BaPbS2 (space group R-3m) by r²SCAN+rVV10 → G 27 GPa, elastic modulus 70 GPa
hexagonal La3Mg3Ni2Ga (space group P-62m, No. 189) by GGA-PBEsol → G 27 GPa, elastic modulus 69 GPa
K4Ba8SbAs3O4 (space group Pm) by r²SCAN+rVV10 → G 22 GPa, elastic modulus 54 GPa
cubic V2MoO7 (space group P213, No. 198) by r²SCAN+U → G 31 GPa, elastic modulus 79 GPa
Ba5Ho8Mn4O21 (space group I4/m) by r²SCAN+U → G 63 GPa, elastic modulus 162 GPa
orthorhombic TcSb2 (space group Pnnm, No. 58) by r²SCAN → G 68 GPa, elastic modulus 170 GPa
Ga11AlO18 (space group P3) by r²SCAN → G 107 GPa, elastic modulus 280 GPa
rhombohedral HfSnN2 (space group R3m, No. 160) by r²SCAN+rVV10 → G 37 GPa, elastic modulus 94 GPa